First-principles data

With DFT (r2SCAN), we obtain for rhodium at the Σ5 (310)[001] symmetric tilt grain boundary in fcc copper (substituting on the most compressed Cu site, one solute atom per 0.81 nm²) (remark: this method missed its lab check) an impurity segregation energy with respect to the substitutional position in bulk Cu (negative = attractive) of 0.31 eV.